Computed values

1. monoclinic hafnium(IV) oxide, (Nᵢ–Zr(Hf)) defect complex, charge +2, spin 1/2, about C1 symmetry, nucleus: O with 1 N at 1.36 Å and 3 Hf at 2.24 to 2.43 Å, 1.36 Å from the atom with the most spin: r²SCAN on HSE06 geometries ¹⁷O NQCC -11.9 MHz, local spin population from Voronoi analysis 0.115 electrons